Simulation summary

Calculations on substitutional Be on the B site next to a N vacancy ($\mathrm{Be_{B}}$–$\mathrm{V_{N}}$) in cubic BN (space group F-43m) (charge -1, spin 1/2, about Cs symmetry, nucleus: B with 4 N at 1.54 to 1.57 Å, 2.48 Å from the atom with the most spin, mean of 2 alike) with r²SCAN on HSE06 geometries (remark: in a test radical the isotropic part was over 25% off the all-electron value) yield a ¹¹B Fermi contact term A$_{iso}$ of 20.1 MHz and a dipolar hyperfine coupling T of ¹¹B (A∥ = a$_{iso}$ + 2T) of 1.88 MHz.